Formula; Space group; Case; Functional; Remark; Result
CoMg2In2; P4/mmm; -; LAK; -; formation energy per atom 0.28 eV atom⁻¹
(010) Cu2SiTe3 surface; Fdd2; 12.5 Å film; SCAN+rVV10; doubtful: it includes the strain energy of another functional's geometry; surface energy γ 0.51 J/m²
MoRu; C2; (100) surface, 3.5 Å film; DFT-PBEsol; -; density of states within about 0.2 eV of the Fermi energy 1.108 states/eV per atom
Mo3WPt4; Fmm2; -; BLYP; doubtful: it includes the strain energy of another functional's geometry; formation energy per atom -0.23 eV atom⁻¹
MgNi2; Fd-3m; manganese replacing nickel, 1 in 16; TM; doubtful; total magnetic moment per cell 3.65 μ_B
HfVO4; Pmc21; -; rSCAN; doubtful: it includes the strain energy of another functional's geometry; formation energy per atom -3.14 eV atom⁻¹
Ba3CaSe4; Cmmm; -; PET-MAD-S 1.6 (machine-learned potential); -; volume 33.9 Å³/atom
SnSe; I4/mmm; sulfur replacing selenium, 1 in 18; DFT-r2SCAN; -; computed electronic gap between occupied and empty levels 0.000 eV